Formula; Symmetry; Case; Theory; Remark; σn(T = 300 K) for direct multiphonon capture of an electron at a defect of charge +4 [cm²]
cubic Sc2O3; Ia-3; substitutional nitrogen impurity at the oxygen site, net magnetization 1 μB (q = +4), 2 μB (q = +3), metastable geometry for q = +3; HISS + one-dimensional multiphonon theory with HSE06 coupling; "it has rearranged away from the named sites; one charge is never the lowest (negative U); a lower electronic state was found; from an extrapolated curve; other routes probably dominate; such values missed their lab check badly, and real capture can be far faster"; 2.5e-18